First-principles data

formula; case; functional; remark; result
amorphous HfO₂ surface with an OH density of 6.7 nm⁻²; etch step *Hf + *OH + HF(g) + NH3(g) → *Hf-F + H2O(g) + NH3(g) (HF turning OH into H2O, with NH3 as the proton's relay), in-plane supercell area: 1.19 nm2; RPBE//r²SCAN+rVV10; "not checked against measurements; one patch of a glass that a learned potential made"; "co-adsorption energy of both molecules before reaction (negative if bound) -0.77 eV; reaction energy (from the separated reactants to the separated products) -0.10 eV; reaction energy (from the separated reactants to the separated products, at the best site found) -0.79 eV"
F/NH-terminated β-Si₃N₄(0001) (6.0 F/nm², 6.0 NH/nm²); "etch step (*N)SiF3 + HF(g) + H2O(g) → *NH + H2O(g) + SiF4(g) (HF breaking the last Si-N back bond, with H2O as the proton's relay; once the site has reacted with 2 HF), lateral cell size: 1.50 nm²"; HSE06-D3(BJ)//r²SCAN+rVV10 with a ωB97M-V cluster correction; not checked against measurements; "co-adsorption energy of both molecules before reaction (negative if bound) -0.94 eV; reaction energy (from the separated reactants to the separated products) -0.75 eV; reaction energy (from the separated reactants to the adsorbed products, before desorption) -1.49 eV; desorption energy of both gaseous products 0.74 eV"
a-SiO₂ with a free-OH surface coverage of 1.4 groups/nm²; "etch step (*O)SiF3 + HF(g) + H2O(g) → *OH + H2O(g) + SiF4(g) (HF breaking the last Si-O back bond, with H2O as the proton's relay; once the site has reacted with 2 HF), scission of the 1.59 Å bond at the Si with starting bonds Si-F 1.56, 1.57, 1.58 Å and Si-O 1.59 Å, in-plane cell area 1.45 nm²"; HSE06-D3(BJ)//r²SCAN+rVV10 with a ωB97M-V cluster correction; "not checked against measurements; one patch of a glass that a learned potential made; one site of one small amorphous model; the surface is metastable, as it has a lower form"; "co-adsorption energy of both molecules before reaction (negative if bound) -1.20 eV; reaction energy (from the separated reactants to the separated products) 0.04 eV; reaction energy (from the separated reactants to the adsorbed products, before desorption) -1.09 eV; desorption energy of both gaseous products 1.14 eV"
Ge(111) surface with each topmost Ge atom bonded to one H atom; etch step (*Ge)GeH2Cl + HF(g) + H2O(g) → *GeH + GeH2ClF(g) + H2O(g) (HF breaking the last Ge-Ge back bond, with H2O as the proton's relay), lateral cell size: 1.25 nm²; HSE06-D3(BJ)//r²SCAN+rVV10; not checked against measurements; "co-adsorption energy of both molecules before reaction (negative if bound) -0.76 eV; reaction energy (from the separated reactants to the separated products) 0.35 eV; reaction energy (from the separated reactants to the adsorbed products, before desorption) -0.26 eV; desorption energy of both gaseous products 0.61 eV"
OH-terminated amorphous Ta₂O₅ (4.7 OH nm⁻²); etch step *Ta + *OH + HF(g) + NH3(g) → *Ta-F + H2O(g) + NH3(g) (HF turning OH into H2O, with NH3 as the proton's relay), at a site with one Ta that starts bonded to O at 1.88, O at 1.89, O at 1.90, O at 1.91 and O at 2.05 Å, 1.27 nm² cell; HSE06-D3(BJ)//r²SCAN+rVV10; "not checked against measurements; one patch of a glass that a learned potential made; the surface is metastable, as it has a lower form"; "co-adsorption energy of both molecules before reaction (negative if bound) -1.58 eV; reaction energy (from the separated reactants to the separated products) -0.37 eV; reaction energy (from the separated reactants to the separated products, at the best site found) -0.53 eV; reaction energy (from the separated reactants to the adsorbed products, before desorption) -1.83 eV"
Si₀.₅Ge₀.₅(100)-(2×1) with one H per dimer atom; "etch step (*Ge)SiF3 + HF(g) + H2O(g) → *GeH + H2O(g) + SiF4(g) (HF breaking the last Si-Ge back bond, with H2O as the proton's relay; once the site has reacted with 2 HF), Si site with initial d(Si–F) = 1.58, 1.59, 1.59 Å and d(Si–Ge) = 2.37 Å, 1.22 nm² supercell"; rev-vdW-DF2//r²SCAN+rVV10; "not checked against measurements; one random arrangement of the alloy"; "co-adsorption energy of both molecules before reaction (negative if bound) -0.76 eV; reaction energy (from the separated reactants to the separated products) -1.20 eV; reaction energy (from the separated reactants to the adsorbed products, before desorption) -1.65 eV; desorption energy of both gaseous products 0.44 eV"
fluorinated α-Al₂O₃(0001) with 5.1 terminal F and 5.1 μ-F per nm²; etch step *AlF2 + *O + HF(g) + HF(g) → *AlF2-F + *O-H + HF(g) (HF splitting its H-F bond over AlF2 and O, with a second HF as the proton's relay), lateral cell size: 1.37 nm²; rev-vdW-DF2//r²SCAN+rVV10; not checked against measurements; "co-adsorption energy of both molecules before reaction (negative if bound) -1.41 eV; reaction energy (from the separated reactants to the separated products, at the best site found) -0.64 eV"
hydroxylated bixbyite In₂O₃(111) with 3.4 bridging OH per nm²; etch step *In + *OH + HF(g) + H2O(g) → *In-F + H2O(g) + H2O(g) (HF turning OH into H2O, with H2O as the proton's relay), lateral cell size: 1.78 nm²; RPBE//r²SCAN+rVV10; not checked against measurements; "co-adsorption energy of both molecules before reaction (negative if bound) -1.04 eV; reaction energy (from the separated reactants to the separated products) -0.48 eV; reaction energy (from the separated reactants to the adsorbed products, before desorption) -1.18 eV"